formula	space group	system	method	surface formation energy [J m-2]
RbReO4	I4_1/a, No. 88	(001) surface plane, film thickness 6.5 Å	AM05	0.1